Calculations on gaseous AlMe(OSiH3) (name: methyl(siloxo)aluminium) with ωB97X-D3(BJ) yield a ZPE correction of 1.769 eV. Calculations on iodoethane adsorbed on bare ruthenium(0001) (supercell area of 1.01 nm²) with optB88-vdW//r2SCAN+rVV10 (remark: not checked against measurements) yield a molecular ΔE$_{ads}$ (negative for binding) of -1.37 eV. With B2GP-PLYP-D3(BJ)//ωB97X-D3(BJ), we obtain for the gas-phase electron-impact dissociative ionization e + SiF$_2$Cl → SiF$_2$⁺ + Cl + 2e (remark: not checked against measurements) a reaction threshold energy from thermochemistry at 0 K of 13.27 eV. With B3LYP-D4/C-PCM with no outer waters, we obtain for aqueous [Fe(C3H5NO2S)(H2O)3]⁺ (octahedral, sextet, ligand bound by 1 amine N, 1 carboxyl O and 1 thiol S; ligand, in any protonation state: L-cysteinate) (remark: a ligand is largely a radical, so the oxidation state is only formal) a r(Fe–O_carboxyl) of 2.053 Å, a length of the bond between Fe and the amine N of the ligand of 2.161 Å, a bond length from Fe to the ligand's thiol S of 2.312 Å, a shortest Fe–O(water) distance of 2.113 Å and a longest Fe–O(aqua) distance of 2.175 Å.